DFT results

At the mBEEF level, Al<sub>2</sub>GaN<sub>3</sub> in P3m1 (remark: doubtful: the cell isn't fully relaxed) shows a V/N of 10.6 Å³/atom.